Within rev-vdW-DF2, a sheet of TiPt2S2Se4 (Cm) (1 layer) (remark: doubtful: it includes the strain energy of another functional's geometry) is found to have an E_form of -0.6 eV per atom.

Within DFT (LDA), orthorhombic Ba4BiP (Cmcm, #63) (remark: doubtful: it includes the strain energy of another functional's geometry) is found to have an E_form of -0.8 eV per atom.

Within DFT (LDA), ilmenite-type cadmium metastannate (remark: doubtful: it includes the strain energy of another functional's geometry) is found to have an E_form of -1.8 eV per atom.

Within PET-OMAD-S (machine-learned potential), a 2D form of monoclinic SnPtSe4 (C2/m, #12) (layer count 1) (remark: doubtful: it includes the strain energy of another functional's geometry) is found to have an E_form of -0.4 eV per atom.

hexagonal TiSSe (P63mc, #186) was studied in PBE+D3(BJ), where its E_form equals -1.3 eV per atom.

orthorhombic LiLaCdP2 (Pmmm, #47) was studied in PET-OMAD-S (machine-learned potential), where its E_form equals -0.8 eV per atom.

A 2D form of Cu4SO3 was studied in MACE-MPA-0 (machine-learned potential) (remark: doubtful), where its E_form equals -0.3 eV per atom.

orthorhombic Ba2HgBi2 (Ibam, #72) was studied in DFT-PBEsol, where its E_form equals -0.8 eV per atom.

orthorhombic Al2GaP3 (Cmc21, #36) was studied in DFT (r2SCAN), where its E_form equals -0.7 eV per atom.

monoclinic Sn3SiGe2C6 (Cm, #8) was studied in SCAN (remark: doubtful: it includes the strain energy of another functional's geometry), where its E_form equals 0.6 eV per atom.

Within DFT-PBEsol, monoclinic Mg2Cd3HgTe6 (C2, #5) is found to have an E_form of -0.5 eV per atom.

Within AM05, LiTi2O4 spinel is found to have an E_form of -3.0 eV per atom.

orthorhombic W2CrMoO12 (Imm2, #44) was studied in LAK (remark: doubtful: it includes the strain energy of another functional's geometry), where its E_form equals -2.0 eV per atom.

monoclinic HfSn2SSe5 (Cm, #8) was studied in PET-OMat-S+D3(BJ) (machine-learned potential), where its E_form equals -0.7 eV per atom.

Within TPSS, rhombohedral Si5GeN8 (R-3m, #166) (remark: doubtful: it includes the strain energy of another functional's geometry) is found to have an E_form of -0.8 eV per atom.

Within PET-MAD-S 1.6 (machine-learned potential), a 2D form of monoclinic TiMoTe4 (C2/m, #12) (layer count 1) (remark: doubtful: it includes the strain energy of another functional's geometry) is found to have an E_form of -0.5 eV per atom.